| compound | case | theory | result |
|---|---|---|---|
| 3R-copper aluminum oxide | -2% uniaxial deformation along [0001] | rigid-ion Morse (force field) | strain energy 10.04 meV per atom; uniaxial stress (+ tensile, − compressive) -16.71 GPa |
| kesterite CZTSe | +0.5% (100) biaxial strain | PET-OMat-S (machine-learned potential) | strain energy 0.207 meV per atom; average in-plane stress (σxx + σyy)/2 (tensile > 0) 0.297 GPa |